Simulation summary

| Compound | Symmetry | Case | Method | Remark | Result |
|---|---|---|---|---|---|
| Ga3ZnY3Ge2 | P31m, no. 157 | - | AM05 | - | electronic density of states near the Fermi level (within about 0.4 eV) 0.394 states/eV per atom |
| Al3Ga4MgBa2 | P-4m2, no. 115 | neutral barium vacancy, 30-atom cell | HSE12s | - | electronic density of states near the Fermi level (within about 0.4 eV) 0.319 states/eV per atom |
| Yb3Si5 | P31m, no. 157 | germanium atom occupying a silicon lattice site (3-fold site), 1 in 15 | r²SCAN+SOC | doubtful | electronic density of states near the Fermi level (within about 0.4 eV) 3.537 states/eV per atom |
| Ir4FeCa2Ge3 | P-4m2, no. 115 | neutral native germanium interstitial, 30-atom cell | optPBE-vdW | not the ground state | electronic density of states near the Fermi level (within about 0.4 eV) 0.517 states/eV per atom; spin polarization near the Fermi level -15.93 %; total magnetization of the cell 6.874 μ_B; largest single-site spin moment (m_max) 2.635 μ_B |
| Cr2Ta | Fd-3m, no. 227 | scandium atom occupying a tantalum lattice site, 1 in 8 | DFT-r2SCAN | - | electronic density of states near the Fermi level (within about 0.4 eV) 0.777 states/eV per atom |
| Ga10AgLa2 | C2/m, no. 12 | neutral gallium vacancy (site 3 of 4), 26-atom cell | PBEsol+D3(BJ) | - | electronic density of states near the Fermi level (within about 0.4 eV) 0.342 states/eV per atom |
| TiSnS2Se2 | Imm2 | In substituting for Ti, 1 in 6 | DFT-r2SCAN | - | electronic density of states near the Fermi level (within about 0.4 eV) 0.302 states/eV per atom |
| Hf2Zr7 | P-62m | - | optPBE-vdW | - | electronic density of states near the Fermi level (within about 0.4 eV) 1.183 states/eV per atom |
| Hf3Rh4In | R-3m | neutral Hf vacancy (14-fold site), 32-atom cell | TM | - | electronic density of states near the Fermi level (within about 0.4 eV) 0.663 states/eV per atom |
| AlIn2Mg9 | P4/mmm, no. 123 | neutral aluminum antisite on the indium site, 48-atom cell | DFT-HSE06 | - | electronic density of states near the Fermi level (within about 0.4 eV) 0.352 states/eV per atom |
| Ni6Sb | P4/mmm | Co substituting for Ni (site 2 of 3), 1 in 24 | DFT-PBEsol | - | electronic density of states near the Fermi level (within about 0.4 eV) 1.275 states/eV per atom; spin polarization near the Fermi level -35.19 %; total magnetization of the cell 9.135 μ_B; largest single-site spin moment (m_max) 1.841 μ_B |
| BiInTi6 | Amm2, no. 38 | neutral titanium vacancy (site 4 of 4), 32-atom cell | mBEEF | doubtful: the average over energy may be far from the value at the Fermi level itself, and can even change the other way | electronic density of states near the Fermi level (within about 0.4 eV) 1.202 states/eV per atom |
| RhZnMgO4 | Imma, no. 74 | - | r²SCAN+rVV10 | - | electronic density of states near the Fermi level (within about 0.4 eV) 0.336 states/eV per atom; spin polarization near the Fermi level -68.22 %; largest single-site spin moment (m_max) 0.556 μ_B |
| cobalt distannide | I4/mcm, no. 140 | platinum atom occupying a cobalt lattice site, 1 in 8 | TM | - | electronic density of states near the Fermi level (within about 0.4 eV) 0.500 states/eV per atom |
| Ta2NbRu3 | P4/mmm | Sn substituting for Nb, 1 in 4 | DFT-r2SCAN | - | electronic density of states near the Fermi level (within about 0.4 eV) 0.855 states/eV per atom |
| Mo2Ta | I4/mmm, no. 139 | neutral tantalum vacancy, 27-atom cell | vdW-DF-cx | - | electronic density of states near the Fermi level (within about 0.4 eV) 0.670 states/eV per atom |
| Bi4Y5S | I4/m, no. 87 | neutral bismuth vacancy, 30-atom cell | DFT-PBEsol | - | electronic density of states near the Fermi level (within about 0.4 eV) 0.360 states/eV per atom |
| VCaB4 | P6/mmm, no. 191 | manganese atom occupying a vanadium lattice site, 1 in 4 | DFT-r2SCAN | doubtful: the average over energy may be far from the value at the Fermi level itself, and can even change the other way | electronic density of states near the Fermi level (within about 0.4 eV) 0.347 states/eV per atom |
| AuInSn | P63mc | neutral Sn vacancy, 24-atom cell | DFT-PBEsol | - | electronic density of states near the Fermi level (within about 0.4 eV) 0.434 states/eV per atom |
| Al3Ni2Y | P6/mmm, no. 191 | gallium atom occupying an aluminum lattice site (site 1 of 2), 1 in 18 | r²SCAN+rVV10 | - | electronic density of states near the Fermi level (within about 0.4 eV) 0.429 states/eV per atom |
| ZrTiTa2Sn2Te12 | P1 | - | r²SCAN+rVV10 | - | electronic density of states near the Fermi level (within about 0.4 eV) 0.422 states/eV per atom |
| infinite-layer CuSrO2 | P4/mmm, no. 123 | tin atom occupying a copper lattice site, 1 in 8 | vdW-DF3-opt1 | - | electronic density of states near the Fermi level (within about 0.4 eV) 0.129 states/eV per atom |
| AlIn2BSb4 | P1, no. 1 | neutral indium antisite on the aluminum site, 32-atom cell | DFT-r2SCAN | - | electronic density of states near the Fermi level (within about 0.4 eV) 0.072 states/eV per atom |
| Ba2TiRuO6 | Cmmm | La substituting for Ba, 1 in 6 | DFT-r2SCAN | - | electronic density of states near the Fermi level (within about 0.4 eV) 0.193 states/eV per atom; spin polarization near the Fermi level -83.21 %; total magnetization of the cell 5 μ_B; largest single-site spin moment (m_max) 1.087 μ_B |
| Sc2SbTe | R3m, no. 160 | neutral scandium vacancy (site 1 of 2), 28-atom cell | DFT-r2SCAN | - | electronic density of states near the Fermi level (within about 0.4 eV) 0.450 states/eV per atom |
| Al4PdSi | I41/amd, no. 141 | neutral silicon vacancy, 48-atom cell | DFT-r2SCAN | - | electronic density of states near the Fermi level (within about 0.4 eV) 0.264 states/eV per atom |
| InCo3 | Pm-3m, no. 221 | - | DFT-HSE06 | - | electronic density of states near the Fermi level (within about 0.4 eV) 0.338 states/eV per atom; spin polarization near the Fermi level -26.70 %; largest single-site spin moment (m_max) 1.711 μ_B |
| ZnIr4Nb5 | P4/mmm, no. 123 | tantalum atom occupying a niobium lattice site (site 2 of 3), 1 in 20 | BEEF-vdW | - | electronic density of states near the Fermi level (within about 0.4 eV) 0.812 states/eV per atom |
| In6As5Sb | P-1, no. 2 | - | DFT-PBEsol | - | electronic density of states near the Fermi level (within about 0.4 eV) 0.474 states/eV per atom |
| In6ZnBa | P4/mmm, no. 123 | neutral barium vacancy, 32-atom cell | DFT-HSE06 | - | electronic density of states near the Fermi level (within about 0.4 eV) 0.279 states/eV per atom |
| SnNiFeO4 | Imma, no. 74 | bismuth atom occupying an iron lattice site, 1 in 4 | DFT-PBEsol | - | electronic density of states near the Fermi level (within about 0.4 eV) 0.542 states/eV per atom; spin polarization near the Fermi level -26.74 %; total magnetization of the cell 5.66 μ_B; largest single-site spin moment (m_max) 3.322 μ_B |
| Zr5Te4 | I4/m | Sb substituting for Zr (12-fold site), 1 in 15 | r²SCAN+SOC | - | electronic density of states near the Fermi level (within about 0.4 eV) 0.556 states/eV per atom |